Relaxed structures from a DFT study of these cases:
- N on Si's site with added H near the interface of pseudomorphic Si0.75Ge0.25 on Si(001)
- N on Si's site near the interface of pseudomorphic Si0.75Ge0.25 on Si(001)

They can include metastable forms and reference structures, such as a clean host or a free molecule. Learned potentials proposed many of the starting structures, and made any amorphous part.

A periodic cell (Ge30HNSi209, charge -1, net moment 1 μB), relaxed in r2SCAN:
241
Lattice="12.174 0 0 0 12.174 0 0 0 32.9198" pbc="T T T"
Si 7.928 0.582 0.679
Si 11.577 1.831 0.692
Si 3.055 3.012 0.707
Si 6.693 4.262 0.675
Ge 10.354 5.459 0.712
Si 1.841 6.668 0.706
Si 5.485 7.911 0.697
Ge 9.131 9.12 0.706
Ge 0.643 10.292 0.687
Si 4.293 11.546 0.699
Si 6.116 6.09 2.043
Ge 0.026 0.008 2.089
Si 3.678 1.197 2.073
Ge 7.325 2.428 2.077
Si 10.982 3.618 2.102
Si 2.421 4.835 2.057
Si 9.758 7.296 2.116
Si 1.242 8.466 2.107
Si 4.871 9.725 2.082
Si 8.484 10.965 2.084
Ge 4.259 5.493 3.435
Si 7.917 6.701 3.433
Si 1.879 0.603 3.464
Si 5.482 1.793 3.458
Si 9.174 3.023 3.474
Si 0.614 4.269 3.457
Si 11.587 7.889 3.474
Si 3.05 9.132 3.464
Si 6.681 10.348 3.459
Ge 10.315 11.561 3.497
Si 6.098 0.001 4.84
Si 3.621 7.317 4.84
Si 7.303 8.512 4.789
Si 10.981 9.706 4.83
Si 2.476 10.971 4.826
Si 9.73 1.241 4.893
Ge 1.221 2.43 4.867
Ge 4.879 3.624 4.875
Ge 8.54 4.874 4.852
Si 0.012 6.074 4.855
Si 7.896 0.646 6.225
Si 1.828 6.689 6.225
Ge 5.486 7.891 6.207
Ge 9.14 9.085 6.205
Ge 0.626 10.374 6.225
Si 4.269 11.622 6.204
Si 11.543 1.831 6.271
Si 3.038 3.056 6.285
Si 6.713 4.259 6.265
Si 10.387 5.471 6.253
Si 0.005 0.036 7.647
Si 3.661 1.234 7.624
Si 7.309 2.447 7.624
Si 10.962 3.659 7.641
Si 2.433 4.886 7.625
Si 6.086 6.062 7.629
Si 9.727 7.257 7.623
Si 1.214 8.507 7.586
Ge 4.888 9.795 7.604
Ge 8.544 10.985 7.618
Si 1.836 0.648 8.996
Si 5.48 1.871 8.986
Si 9.128 3.048 9.002
Si 0.614 4.284 9.004
Si 4.264 5.463 8.991
Si 7.907 6.667 8.981
Ge 11.557 7.934 9.007
Ge 3.008 9.163 9.004
Si 6.714 10.374 9.007
Si 10.378 11.593 9.03
Ge 6.12 0.047 10.385
Si 9.732 1.232 10.377
Si 1.25 2.474 10.366
Si 4.867 3.666 10.387
Si 8.487 4.863 10.361
Si 0.026 6.096 10.389
Ge 3.662 7.289 10.412
Ge 7.319 8.526 10.384
Si 10.954 9.781 10.419
Si 2.381 11.007 10.382
Ge 10.318 5.538 11.742
Si 7.95 0.657 11.8
Ge 11.586 1.829 11.758
Si 3.041 3.085 11.764
Si 6.686 4.284 11.761
Si 1.808 6.704 11.795
Si 5.5 7.903 11.798
Si 9.138 9.19 11.793
Si 0.607 10.373 11.779
Ge 4.221 11.608 11.773
Si 7.315 2.485 13.139
Si 1.238 8.555 13.132
Si 3.605 1.275 13.154
Ge 10.946 3.694 13.19
Si 2.444 4.899 13.153
Si 6.096 6.096 13.163
Si 9.695 7.365 13.154
Ge 4.881 9.74 13.19
Si 8.53 11.004 13.171
Si 0.009 12.168 13.176
Si 1.825 0.615 14.532
Ge 5.462 1.873 14.534
Si 0.642 4.303 14.527
Si 4.259 5.525 14.527
Si 7.901 6.737 14.543
Ge 11.551 7.984 14.52
Si 10.353 11.604 14.539
Si 9.078 3.12 14.556
Si 3.017 9.143 14.559
Si 6.728 10.39 14.563
Si 6.068 0.016 15.923
Ge 9.717 1.281 15.931
Ge 1.228 2.471 15.926
Si 4.866 3.737 15.923
Si 8.494 4.932 15.941
Ge 0.014 6.113 15.942
Si 3.651 7.335 15.918
Si 7.308 8.555 15.924
Si 10.941 9.81 15.936
Si 2.429 10.98 15.912
Si 7.856 0.652 17.294
Si 11.559 1.913 17.335
Si 3.073 3.127 17.301
Si 6.664 4.333 17.316
Si 10.322 5.514 17.312
Si 1.856 6.752 17.322
Si 5.471 7.958 17.286
Si 9.128 9.168 17.294
Si 0.603 10.403 17.286
Si 4.245 11.591 17.289
Si 12.164 0.062 18.637
Si 3.67 1.285 18.618
Si 8.479 11.002 18.629
Si 7.283 2.487 18.653
Si 10.966 3.74 18.717
Si 2.438 4.931 18.689
Si 6.039 6.153 18.701
Si 9.741 7.345 18.67
Si 1.214 8.578 18.663
Si 4.852 9.765 18.668
Si 1.829 0.721 19.953
Si 5.47 1.865 20.025
Si 9.113 3.091 20.015
Si 7.904 6.737 20.019
Si 11.57 7.97 20.038
Si 3.023 9.179 20.047
Si 6.687 10.374 20.022
Si 10.302 11.644 19.955
Si 0.63 4.395 20.096
Si 4.202 5.562 20.106
Si 10.897 9.835 21.295
Si 2.435 11.082 21.293
Si 6.068 0.019 21.384
Si 9.714 1.262 21.363
Si 1.214 2.504 21.37
Si 4.863 3.692 21.391
Si 8.514 4.909 21.376
Si 7.314 8.55 21.39
Si 0.049 6.236 21.521
Si 3.556 7.391 21.524
Si 0.528 10.611 22.541
Si 7.905 0.615 22.731
Si 11.539 1.914 22.707
Si 3.047 3.051 22.739
Si 6.706 4.275 22.742
Si 10.346 5.518 22.73
Si 5.493 7.922 22.741
Si 9.16 9.158 22.731
Si 4.23 11.562 22.731
Si 1.794 6.842 23.11
H 0.92 9.469 23.38
Si 12.115 0.1 24.055
Si 3.64 1.21 24.095
Si 7.309 2.436 24.093
Si 10.963 3.703 24.096
Si 2.478 4.846 24.142
Si 6.156 6.108 24.105
Si 9.925 7.369 24.089
Si 4.704 9.667 24.085
Si 8.467 10.943 24.09
N 1.43 7.909 24.555
Si 1.804 0.558 25.427
Si 5.484 1.794 25.447
Si 9.151 3.026 25.446
Si 8.04 6.716 25.436
Si 11.956 7.829 25.358
Si 2.799 8.83 25.353
Si 6.602 10.293 25.429
Si 10.34 11.533 25.423
Si 0.644 4.207 25.476
Si 4.335 5.439 25.475
Si 11.092 9.669 26.69
Si 2.372 10.809 26.688
Si 9.751 1.182 26.802
Si 1.231 2.37 26.821
Si 4.901 3.605 26.823
Si 8.551 4.854 26.803
Si 0.049 6.025 26.84
Si 3.682 7.236 26.833
Si 7.332 8.502 26.787
Si 6.079 12.13 26.794
Si 7.918 0.569 28.149
Si 9.216 9.091 28.078
Si 4.223 11.47 28.082
Si 11.572 1.792 28.175
Si 3.061 3.002 28.168
Si 6.725 4.231 28.168
Si 10.369 5.446 28.171
Si 1.865 6.637 28.202
Si 5.517 7.881 28.158
Si 0.62 10.323 28.166
Si 3.65 1.141 29.485
Si 7.321 2.394 29.521
Si 10.974 3.622 29.538
Si 6.098 6.051 29.524
Si 9.757 7.284 29.503
Si 1.241 8.491 29.522
Si 4.886 9.703 29.499
Si 8.575 10.911 29.478
Si 0.017 12.144 29.53
Si 2.461 4.816 29.553
Si 6.727 10.32 30.843
Si 1.843 0.578 30.887
Si 5.479 1.776 30.862
Si 9.139 3.011 30.889
Si 0.628 4.23 30.902
Si 4.28 5.446 30.903
Si 7.925 6.68 30.868
Si 11.58 7.885 30.871
Si 3.073 9.098 30.88
Si 10.364 11.544 30.879
Si 4.873 3.606 32.246
Si 8.511 4.846 32.226
Si 0.031 6.074 32.242
Si 7.289 8.496 32.225
Si 10.968 9.711 32.216
Si 2.491 10.933 32.234
Si 6.115 12.138 32.23
Si 9.758 1.191 32.254
Si 1.236 2.405 32.257
Si 3.665 7.278 32.262

A periodic cell (Ge30HNSi209), relaxed in r2SCAN:
241
Lattice="12.174 0 0 0 12.174 0 0 0 32.9198" pbc="T T T"
Si 7.953 0.622 0.673
Si 11.588 1.866 0.68
Si 3.059 3.042 0.7
Si 6.712 4.308 0.686
Ge 10.38 5.486 0.717
Si 1.857 6.693 0.704
Si 5.502 7.936 0.695
Ge 9.157 9.146 0.712
Ge 0.657 10.319 0.684
Si 4.306 11.572 0.697
Ge 0.031 0.034 2.079
Si 3.682 1.22 2.067
Ge 7.33 2.456 2.076
Si 10.991 3.638 2.104
Si 2.425 4.856 2.058
Si 6.13 6.123 2.054
Si 9.774 7.319 2.12
Si 1.25 8.488 2.104
Si 4.88 9.746 2.078
Si 8.499 10.995 2.078
Ge 4.267 5.504 3.434
Si 7.931 6.722 3.439
Si 1.882 0.615 3.458
Si 5.486 1.806 3.454
Si 9.179 3.039 3.474
Si 0.621 4.28 3.46
Si 11.601 7.902 3.478
Si 3.06 9.143 3.461
Si 6.692 10.365 3.452
Ge 10.326 11.577 3.494
Si 6.097 0.009 4.836
Si 3.622 7.323 4.838
Si 7.307 8.527 4.79
Si 10.983 9.716 4.83
Si 2.475 10.978 4.821
Si 9.729 1.249 4.892
Ge 1.221 2.435 4.867
Ge 4.878 3.63 4.873
Ge 8.541 4.884 4.854
Si 0.014 6.081 4.858
Si 7.893 0.644 6.223
Si 1.83 6.686 6.226
Ge 5.487 7.889 6.203
Ge 9.143 9.087 6.206
Ge 0.627 10.371 6.224
Si 4.267 11.618 6.2
Si 11.541 1.829 6.27
Si 3.037 3.052 6.282
Si 6.712 4.256 6.262
Si 10.388 5.469 6.254
Si 12.17 0.028 7.645
Si 3.653 1.225 7.621
Si 7.3 2.44 7.622
Si 10.956 3.651 7.641
Si 2.427 4.877 7.625
Si 6.078 6.055 7.626
Si 9.72 7.251 7.622
Si 1.207 8.499 7.586
Ge 4.878 9.786 7.601
Ge 8.534 10.977 7.619
Si 1.826 0.631 8.994
Si 5.471 1.852 8.984
Si 9.12 3.03 9.001
Si 0.608 4.266 9.005
Si 4.257 5.444 8.991
Si 7.899 6.648 8.979
Ge 11.55 7.915 9.008
Ge 3.001 9.144 9.004
Si 6.703 10.352 9.006
Si 10.369 11.575 9.028
Ge 6.101 0.022 10.381
Si 9.716 1.21 10.375
Si 1.236 2.451 10.367
Si 4.853 3.641 10.386
Si 8.473 4.84 10.361
Si 0.011 6.072 10.391
Ge 3.643 7.264 10.411
Ge 7.297 8.497 10.384
Si 10.937 9.759 10.416
Si 2.363 10.984 10.378
Ge 10.304 5.503 11.744
Si 7.931 0.622 11.793
Ge 11.569 1.797 11.755
Si 3.028 3.05 11.765
Si 6.671 4.25 11.76
Si 1.792 6.668 11.799
Si 5.477 7.864 11.802
Si 9.118 9.154 11.785
Si 0.59 10.341 11.775
Ge 4.202 11.575 11.768
Si 7.295 2.444 13.136
Si 9.671 7.328 13.149
Si 1.212 8.518 13.13
Si 3.587 1.234 13.156
Ge 10.925 3.653 13.193
Si 2.421 4.855 13.159
Si 6.063 6.047 13.17
Ge 4.849 9.704 13.185
Si 8.501 10.963 13.16
Si 12.159 12.132 13.17
Si 1.8 0.57 14.528
Ge 5.447 1.823 14.537
Si 0.619 4.248 14.535
Si 4.231 5.457 14.548
Si 7.873 6.691 14.534
Ge 11.526 7.938 14.517
Si 10.324 11.55 14.524
Si 9.056 3.064 14.556
Si 2.99 9.096 14.558
Si 6.695 10.35 14.553
Ge 9.687 1.208 15.924
Ge 1.199 2.409 15.937
Si 8.454 4.877 15.926
Ge 12.154 6.061 15.935
Si 3.618 7.281 15.915
Si 7.268 8.511 15.903
Si 10.911 9.764 15.929
Si 2.396 10.932 15.908
Si 6.046 12.141 15.929
Si 4.827 3.655 15.953
Si 7.839 0.584 17.308
Si 11.528 1.811 17.329
Si 3.033 3.02 17.348
Si 6.635 4.275 17.319
Si 10.28 5.447 17.29
Si 1.822 6.686 17.317
Si 5.44 7.907 17.274
Si 9.082 9.123 17.269
Si 0.572 10.345 17.285
Si 4.211 11.546 17.28
Si 9.671 7.287 18.62
Si 4.824 9.728 18.637
Si 3.602 1.16 18.701
Si 7.249 2.424 18.656
Si 10.903 3.639 18.664
Si 2.401 4.859 18.685
Si 5.997 6.103 18.691
Si 1.176 8.515 18.651
Si 8.471 10.934 18.653
Si 12.145 12.153 18.677
Si 5.43 1.824 20.031
Si 9.084 3.012 20.016
Si 0.567 4.231 20.016
Si 7.857 6.691 20.008
Si 11.495 7.88 19.968
Si 3.006 9.129 20.009
Si 6.639 10.342 20.006
Si 10.305 11.541 20.006
Si 1.776 0.529 20.101
Si 4.161 5.523 20.102
Si 12.094 6.063 21.341
Si 10.883 9.689 21.34
Si 9.714 1.186 21.376
Si 1.189 2.414 21.389
Si 4.817 3.664 21.386
Si 8.461 4.844 21.352
Si 7.222 8.512 21.362
Si 6.043 12.167 21.38
Si 3.492 7.375 21.487
Si 2.358 10.827 21.492
Si 7.887 0.59 22.734
Si 11.576 1.706 22.74
Si 2.979 3.142 22.748
Si 6.654 4.26 22.733
Si 10.296 5.41 22.699
Si 9.063 9.098 22.703
Si 1.511 6.945 22.823
Si 5.411 7.939 22.754
Si 0.512 9.961 22.823
Si 4.219 11.58 22.758
N 0.589 8.311 23.623
Si 9.702 7.262 24.035
Si 3.629 1.279 24.09
Si 7.298 2.434 24.084
Si 10.966 3.587 24.072
Si 2.35 5.039 24.091
Si 6.065 6.103 24.084
Si 4.956 9.802 24.125
Si 8.561 10.953 24.085
Si 0.055 11.995 24.091
H 2.136 8.85 24.8
Si 11.695 7.952 25.068
Si 1.843 0.588 25.448
Si 5.478 1.84 25.448
Si 9.135 3.038 25.438
Si 0.606 4.252 25.439
Si 4.242 5.516 25.446
Si 7.906 6.693 25.439
Si 10.376 11.572 25.448
Si 6.771 10.377 25.472
Si 3.288 9.226 25.634
Si 0.072 6.189 26.656
Si 11.093 9.697 26.66
Si 6.123 0.028 26.817
Si 9.767 1.228 26.805
Si 1.236 2.432 26.793
Si 4.879 3.678 26.792
Si 8.547 4.879 26.79
Si 7.364 8.529 26.807
Si 3.758 7.317 26.877
Si 2.526 11.03 26.886
Si 10.412 5.549 28.075
Si 1.86 6.726 28.13
Si 9.249 9.116 28.088
Si 0.657 10.354 28.134
Si 7.951 0.625 28.169
Si 11.594 1.845 28.161
Si 3.067 3.054 28.157
Si 6.719 4.273 28.157
Si 5.574 7.918 28.214
Si 4.334 11.618 28.229
Si 0.034 0.005 29.503
Si 7.333 2.452 29.526
Si 11.003 3.71 29.477
Si 2.456 4.894 29.5
Si 9.786 7.313 29.499
Si 1.257 8.539 29.511
Si 4.926 9.751 29.54
Si 8.596 10.947 29.476
Si 3.697 1.264 29.56
Si 6.139 6.082 29.552
Si 1.856 0.617 30.88
Si 5.52 1.858 30.915
Si 9.172 3.082 30.856
Si 0.645 4.283 30.872
Si 4.282 5.493 30.883
Si 7.964 6.706 30.883
Si 11.603 7.921 30.865
Si 3.088 9.136 30.881
Si 6.765 10.355 30.869
Si 10.389 11.583 30.869
Si 6.135 0.005 32.242
Si 9.776 1.244 32.227
Si 1.241 2.449 32.237
Si 8.54 4.879 32.239
Si 0.049 6.109 32.238
Si 7.32 8.524 32.237
Si 10.984 9.746 32.211
Si 2.502 10.97 32.231
Si 4.885 3.678 32.267
Si 3.678 7.314 32.259

A periodic cell (Ge30HNSi209), relaxed in r2SCAN:
241
Lattice="12.174 0 0 0 12.174 0 0 0 32.9198" pbc="T T T"
Si 7.922 0.577 0.678
Si 11.571 1.826 0.692
Si 3.048 3.007 0.706
Si 6.688 4.258 0.676
Ge 10.347 5.454 0.71
Si 1.835 6.663 0.705
Si 5.479 7.905 0.698
Ge 9.125 9.114 0.706
Ge 0.637 10.287 0.688
Si 4.287 11.54 0.699
Si 6.111 6.085 2.045
Ge 0.02 0.003 2.089
Si 3.672 1.191 2.073
Ge 7.319 2.423 2.077
Si 10.975 3.612 2.101
Si 2.415 4.829 2.058
Si 9.753 7.29 2.115
Si 1.236 8.46 2.106
Si 4.866 9.719 2.082
Si 8.479 10.96 2.082
Ge 4.254 5.485 3.435
Si 7.912 6.695 3.433
Si 1.873 0.595 3.464
Si 5.476 1.785 3.458
Si 9.168 3.016 3.475
Si 0.608 4.261 3.457
Si 11.582 7.882 3.474
Si 3.045 9.124 3.463
Si 6.676 10.341 3.459
Ge 10.31 11.554 3.496
Si 3.616 7.309 4.84
Si 7.298 8.505 4.789
Si 10.976 9.699 4.83
Si 2.47 10.963 4.826
Si 6.093 12.167 4.84
Si 9.725 1.233 4.893
Ge 1.216 2.423 4.867
Ge 4.874 3.616 4.875
Ge 8.535 4.867 4.852
Si 0.007 6.067 4.855
Si 7.89 0.637 6.225
Si 1.823 6.68 6.225
Ge 5.481 7.883 6.207
Ge 9.135 9.077 6.205
Ge 0.62 10.364 6.225
Si 4.263 11.612 6.204
Si 11.537 1.822 6.271
Si 3.032 3.047 6.284
Si 6.708 4.25 6.264
Si 10.382 5.462 6.252
Si 0 0.027 7.647
Si 3.656 1.225 7.624
Si 7.304 2.439 7.624
Si 10.958 3.65 7.64
Si 2.429 4.877 7.626
Si 6.081 6.054 7.628
Si 9.723 7.248 7.622
Si 1.209 8.499 7.587
Ge 4.883 9.786 7.604
Ge 8.539 10.975 7.618
Si 1.83 0.637 8.996
Si 5.475 1.86 8.986
Si 9.124 3.037 9.002
Si 0.609 4.274 9.005
Si 4.259 5.452 8.992
Si 7.903 6.657 8.981
Ge 11.553 7.923 9.007
Ge 3.004 9.152 9.005
Si 6.709 10.363 9.007
Si 10.373 11.582 9.03
Ge 6.114 0.036 10.385
Si 9.728 1.222 10.377
Si 1.245 2.463 10.366
Si 4.863 3.655 10.387
Si 8.483 4.853 10.361
Si 0.021 6.086 10.39
Ge 3.657 7.279 10.412
Ge 7.315 8.516 10.383
Si 10.95 9.771 10.419
Si 2.376 10.996 10.382
Ge 10.314 5.526 11.743
Si 7.945 0.644 11.799
Ge 11.581 1.816 11.759
Si 3.036 3.072 11.763
Si 6.681 4.272 11.76
Si 1.803 6.692 11.796
Si 5.495 7.892 11.797
Si 9.133 9.178 11.791
Si 0.602 10.361 11.779
Ge 4.217 11.595 11.772
Si 7.312 2.473 13.139
Si 1.233 8.543 13.133
Si 3.6 1.262 13.154
Ge 10.943 3.682 13.19
Si 2.44 4.886 13.154
Si 6.091 6.084 13.162
Si 9.691 7.354 13.153
Ge 4.876 9.729 13.19
Si 8.526 10.992 13.17
Si 0.004 12.156 13.176
Si 1.82 0.601 14.532
Ge 5.458 1.859 14.533
Si 0.638 4.287 14.529
Si 4.256 5.51 14.528
Si 7.896 6.725 14.541
Ge 11.547 7.971 14.52
Si 10.348 11.589 14.539
Si 9.075 3.105 14.556
Si 3.013 9.131 14.559
Si 6.723 10.379 14.562
Si 6.065 0.005 15.923
Ge 9.713 1.264 15.931
Ge 1.223 2.454 15.927
Si 4.862 3.72 15.924
Si 8.492 4.919 15.939
Ge 0.01 6.1 15.94
Si 3.648 7.321 15.916
Si 7.304 8.544 15.922
Si 10.939 9.796 15.937
Si 2.424 10.966 15.912
Si 7.854 0.634 17.296
Si 11.556 1.888 17.337
Si 3.07 3.105 17.302
Si 6.663 4.316 17.312
Si 10.318 5.5 17.311
Si 1.851 6.738 17.32
Si 5.467 7.947 17.283
Si 9.122 9.157 17.293
Si 0.599 10.389 17.289
Si 4.242 11.579 17.288
Si 12.162 0.042 18.65
Si 3.659 1.263 18.627
Si 8.484 10.989 18.635
Si 7.281 2.472 18.654
Si 10.959 3.718 18.708
Si 2.433 4.913 18.682
Si 6.041 6.14 18.692
Si 9.74 7.334 18.667
Si 1.212 8.563 18.664
Si 4.848 9.755 18.665
Si 1.827 0.679 19.975
Si 5.465 1.85 20.022
Si 9.112 3.07 20.017
Si 7.902 6.726 20.016
Si 11.562 7.965 20.037
Si 3.019 9.178 20.046
Si 6.683 10.364 20.017
Si 10.31 11.609 19.973
Si 0.624 4.36 20.081
Si 4.206 5.54 20.09
Si 10.942 9.824 21.335
Si 2.389 11.039 21.338
Si 6.064 0.008 21.382
Si 9.72 1.24 21.364
Si 1.206 2.478 21.37
Si 4.859 3.678 21.388
Si 8.511 4.895 21.371
Si 7.313 8.543 21.384
Si 0.029 6.204 21.488
Si 3.574 7.378 21.493
Si 0.57 10.45 22.649
Si 7.903 0.604 22.727
Si 11.544 1.873 22.717
Si 3.037 3.05 22.735
Si 6.701 4.263 22.738
Si 10.343 5.499 22.73
Si 5.491 7.914 22.737
Si 9.16 9.152 22.72
Si 4.218 11.559 22.72
Si 1.801 6.787 23.019
H 1.079 8.939 23.782
Si 12.135 0.034 24.027
Si 3.633 1.206 24.093
Si 7.305 2.426 24.09
Si 10.958 3.678 24.088
Si 6.145 6.097 24.099
Si 9.885 7.352 24.076
Si 4.733 9.68 24.076
Si 8.476 10.937 24.087
Si 2.466 4.846 24.152
N 1.369 8.073 24.425
Si 1.792 0.555 25.418
Si 5.478 1.79 25.441
Si 9.144 3.02 25.443
Si 8.017 6.705 25.438
Si 11.857 7.83 25.384
Si 2.864 8.887 25.382
Si 6.615 10.297 25.429
Si 10.347 11.537 25.415
Si 0.63 4.195 25.471
Si 4.329 5.429 25.471
Si 11.066 9.683 26.708
Si 2.374 10.834 26.709
Si 9.746 1.179 26.799
Si 1.226 2.364 26.818
Si 4.897 3.599 26.822
Si 8.545 4.848 26.8
Si 0.058 6.021 26.828
Si 3.661 7.223 26.822
Si 7.321 8.499 26.785
Si 6.075 12.131 26.793
Si 7.913 0.57 28.148
Si 5.498 7.881 28.148
Si 9.196 9.089 28.088
Si 4.226 11.479 28.094
Si 11.566 1.79 28.173
Si 3.054 2.998 28.165
Si 6.719 4.228 28.167
Si 10.365 5.451 28.161
Si 1.856 6.634 28.206
Si 0.615 10.317 28.168
Si 3.647 1.146 29.491
Si 7.315 2.393 29.521
Si 10.97 3.623 29.53
Si 6.087 6.051 29.518
Si 9.75 7.281 29.503
Si 1.234 8.489 29.526
Si 4.879 9.701 29.5
Si 8.564 10.914 29.481
Si 0.011 12.143 29.529
Si 2.455 4.811 29.553
Si 6.719 10.314 30.846
Si 1.837 0.575 30.887
Si 5.476 1.776 30.866
Si 9.135 3.011 30.884
Si 0.621 4.227 30.9
Si 4.274 5.443 30.902
Si 7.915 6.675 30.865
Si 11.572 7.881 30.872
Si 3.067 9.094 30.881
Si 10.358 11.54 30.878
Si 4.868 3.605 32.249
Si 8.504 4.843 32.225
Si 0.025 6.07 32.243
Si 7.284 8.492 32.226
Si 10.962 9.708 32.218
Si 2.484 10.929 32.235
Si 6.108 12.134 32.231
Si 9.753 1.19 32.252
Si 1.229 2.401 32.256
Si 3.659 7.274 32.262
